Computed values

Q: What does r²SCAN+rVV10 give for complex of Ru_Mo and a nearby H adatom in unsupported monolayer 2H-MoS₂ (remark: not checked against measurements)?
A: The formation energy when neutral (from hcp Ru, H2 gas and bcc Mo) is 3.21 eV.